Calculated properties

formula	case	functional	remark	ΔE_B(Zn 2p3/2) relative to the substrate line [eV]
hydroxylated wurtzite ZnO(0001), with 5.6 bridging OH per nm²	surface Zn atom (bonded to 3 O, and to Cl of the adsorbate; 1.3 Å below the adsorbate-free surface's top heavy atom; one of 2 alike) beside reacted AlCl3 (split into AlCl2 (on O and Zn) and Cl (on Zn)), coverage 0.92 per nm²	PBEsol ΔSCF on r²SCAN+rVV10 geometries	its lab check passed, but had no case like this; the slab has an unscreened polarization field; the slab's own field lowers the top's lines by roughly 0.2 eV against the substrate's; other products may be lower	0.37